According to PBEsol, neutral Si on the Mg site (Si(Mg)) (site 2 of 2) in ordered Mg2Ge0.5Si0.5O4 [P3m1] (28-atom cell, from the pure elements) has a formation energy E_f of 5.12 eV.
According to MACE-MPA-0 (machine-learned potential), neutral Cr on the As site (Cr(As)) in CrLaAsS [P4/nmm] (32-atom cell, from the pure elements) has a formation energy E_f of 3.17 eV.
At the WC level, a neutral P vacancy (V(P)) (site 2 of 2) in ordered Li4PBr0.5Cl0.5 [P2/m] (24-atom cell, from the pure elements) (remark: doubtful: it includes the strain energy of another functional's geometry) shows a formation energy E_f of 3.38 eV.
According to LDA, neutral Li on the In site (Li(In)) in InLi [Pm-3m] (32-atom cell, In-rich) has a formation energy E_f of 0.83 eV.